DFT results

[r2SCAN-D4//ωB97X-D3(BJ)] gas-phase dissociation Zn(NMe2)2 → Zn(NMe2) + NMe2 (remark: not checked against measurements): D_0 = 2.73 eV
[RPBE//rev-vdW-DF2] elementary step MoO(C2H4)Cl2* + * → MoOCl2* + C2H4* on Mo(110) (remark: further bonds break past the saddle): activation energy (E_a) relative to the adsorbed reactant state = 0.54 eV